Calculated properties

Within r2SCAN, TiV2C3 (Immm) is found to have a theoretical density of 5.54 g/cm³, an energy relative to competing phases of 50 meV/atom, a cohesive energy per atom of 6.83 eV/atom and a DOS at E_F of 0.41 per eV per atom.

Within r2SCAN, rubidium tungstate (C2/m) is found to have an E_f of -2.36 eV/atom.

Within r2SCAN+rVV10, Sr3Cu4Zn4 (Immm) is found to have a shear modulus μ of 16 GPa and an E-modulus of 43 GPa.

Within r2SCAN, TmZr2Pd9 (P4/mmm) is found to have a cell volume per atom of 16.2 Å³ per atom.

Within PET-MAD, the (100) surface of CaNi3Sb2 (C2/m) is found to have an E_ads(H2, molecular) (MLIP energies and geometries) of -0.31 eV.

Nb3Co2Si (Fd-3m) was studied in r2SCAN, where its largest atom-resolved magnetic moment equals 1.22 μB, its net magnetization equals 0.32 T, its magnitude of the spin polarization at the Fermi level equals 22 % and its energy change from FM to the most stable non-FM ordering equals 10 meV per magnetic atom.

Within r2SCAN, Sc4SbTe3 (P6_3/mmc) is found to have a theoretical density of 5.50 g/cm³, an energy relative to competing phases of -6 meV/atom, a cohesive energy per atom of 4.50 eV/atom and a DOS at E_F of 0.53 per eV per atom.

The (221) surface of ZrZn2Sn (P4/mmm) was studied in r2SCAN, where its γ_surf equals 1.15 J/m2.

Within HSE06, CdBe2S3 (Fdd2) is found to have a computed minimum vertical gap between the valence and conduction bands of 3.97 eV.

Within r2SCAN, Lu2IrIn (Fm-3m) is found to have a shear modulus μ of 34 GPa and an E-modulus of 93 GPa.

Lu17Al6OsO36 (P1) was studied in r2SCAN (remark: the magnetic order is undecided), where its largest atom-resolved magnetic moment equals 0.56 μB, its net magnetization equals 0.02 T and its energy change from FM to the most stable non-FM ordering equals 0.0 meV per magnetic atom.

The (201) surface of pyrite-type CdSe2 was studied in r2SCAN, where its γ_surf equals 0.41 J/m2.

Ag2CdSnTe4 (I-42m) was studied in r2SCAN+rVV10, where its cell volume per atom equals 33.3 Å³ per atom.

NaNiIO6 (P312) was studied in r2SCAN+U+rVV10, without spin-orbit coupling, at 300 K, where its electron density-of-states effective mass equals 6.22 m0 and its density of states effective mass of holes m_dh equals 12.32 m0.

Ca8Tm4CuGa4Se20 (P1) (spin polarisation off) was studied in r2SCAN+rVV10, where its E_f equals -1.71 eV/atom.

Within r2SCAN, Br_i in Ti2ZnN (Cmcm) (remark: with one Zn atom pushed out of its site, with the framework broken) is found to have a binding energy for single-Br insertion of -2.61 eV.